formula, system, functional, remark, result
"Ru(0001), with a quarter layer of O in hcp hollows (2×2)", "surface Ru atom (bonded to 9 Ru, and to O and C of the adsorbate; 1.2 Å below the adsorbate-free surface's top heavy atom; one of 2 alike) beside intact adsorbed RuCpEt(CO)2, coverage 0.99 per nm²", r²SCAN+rVV10, "at best metastable, as a reacted form is lower", shortest bond length Ru-Ru 2.56 Å; longest bond length Ru-Ru 2.74 Å; bond length Ru-O (to the adsorbate) 2.15 Å; bond length Ru-C (to the adsorbate) 2.28 Å
the gas-phase dissociative ionization e⁻ + AlCl(NH3) → Al(NH3) + Cl⁺ + 2 e⁻, -, r²SCAN-D4//ωB97X-D3(BJ), not checked against measurements; a structure keeps a stray imaginary mode, thermochemical threshold energy at 0 K 18.12 eV
bare C54-TiSi2(001), "reaction HfCl4 → HfCl3* + Cl* at a full inhibitor layer of acetylacetone (enol) (bound by Hacac → C5H7O2* + H*; 2.6 per nm²), 1.57 nm² cell", r²SCAN+rVV10, "not checked against measurements; other bonds change too; the inhibitors move aside, over an unknown barrier; the slab has a lower form", reaction energy (from the separated reactants to the adsorbed products) -0.03 eV
SiO adsorbed on RhAl(110) exposing both Al and Rh atoms, -, rev-vdW-DF2, this method missed its lab check on binding energies, harmonic free energy of adsorption at 10 Pa (200 °C) -1.53 eV; harmonic free energy of adsorption at 10 Pa (300 °C) -1.28 eV; harmonic free energy of adsorption at 10 Pa (400 °C) -1.03 eV
compacted amorphous SiO₂, "one Cl2 molecule, solute at rest in its lowest-energy site in one amorphous cell, centred 2.48 Å from the nearest atom of the solute-free host, minimum solute–host separation r(Cl–O) = 2.78 Å", r²SCAN+rVV10, "the glass is a bond-switching model; for the intact gas, which may also react with the glass", Bader charge of the molecule -0.01 e; bond length in the molecule 1.978 Å; largest displacement of an atom of the glass 0.24 Å; strain energy of the glass 0.28 eV
perovskite SrSnO3, "(001) film at 0% biaxial strain, space group Pnma", DFT (PBEsol), not checked against measurements, "lowest zone-center optical phonon (20-atom cell, no LO-TO splitting) 94 cm-1; highest zone-center optical phonon (20-atom cell, no LO-TO splitting) 711 cm-1"
one H2 molecule on free-standing monolayer h-BN with a four-atom hole (one N and its three neighbours) whose 6 rim atoms each carry one H, permeation TS, r²SCAN+rVV10, -, harmonic wavenumber of the guest with the sheet held still (highest mode) 4457 cm-1; harmonic wavenumber of the guest with the sheet held still (2nd highest mode) 744 cm-1; harmonic wavenumber of the guest with the sheet held still (3rd highest mode) 611 cm-1; harmonic wavenumber of the guest with the sheet held still (4th highest mode) 288 cm-1; harmonic wavenumber of the guest with the sheet held still (5th highest mode) 132 cm-1; imaginary wavenumber along the path with the sheet held still 291 cm-1
"Ca and Ti co-doped wurtzite AlN (8.33% and 8.33% of cation sites, respectively)", "(0001) film, +3% biaxial strain, one Al₄₀Ca₄Ti₄N₄₈ SQS", DFT (PBEsol), not checked against measurements, longitudinal sound speed along c at open circuit 8.90 km/s